Crystal, Space group, System, Functional, Remark, ²⁷Al isotropic hyperfine coupling constant [MHz], Axial part b of the aluminum-27 hyperfine interaction (A∥ = A_iso + 2b) [MHz]
wurtzite aluminum nitride, No. 186, "(N_i–Ga_Al) defect complex, charge +1, spin 1, about Cs symmetry, nucleus: Al with 4 N at 1.84 to 1.88 Å, 2.62 Å from the atom with the most spin, mean of 2 alike", HSE06, the isotropic part lacks core polarization, 22.5, 4.48